compound  space group  measured  method  result
Ba<sub>2</sub>Ag<sub>10</sub>S<sub>7</sub>  P1, triclinic  -  r2SCAN meta-GGA  crystal density 6.33 g/cm³; energy relative to competing phases 26 meV per atom; cohesive energy (E<sub>coh</sub>) 3.42 eV atom⁻¹
ZrRuSb  F-43m, cubic  -  r2SCAN+rVV10  crystal density 8.36 g/cm³; cohesive energy (E<sub>coh</sub>) 5.81 eV atom⁻¹; total DOS at the Fermi energy 1.31 per eV per atom
Sc<sub>2</sub>CO  R-3m, rhombohedral  -  r2SCAN meta-GGA  crystal density 4.09 g/cm³; cohesive energy (E<sub>coh</sub>) 6.75 eV atom⁻¹; total DOS at the Fermi energy 0.02 per eV per atom
Eu<sub>2</sub>O<sub>2</sub>S  P-3m1, trigonal  density = 7.04 g/cm³ (hexagonal)  r2SCAN meta-GGA  crystal density 6.95 g/cm³; energy relative to competing phases -56 meV per atom; cohesive energy (E<sub>coh</sub>) 5.44 eV atom⁻¹; total DOS at the Fermi energy 0.55 per eV per atom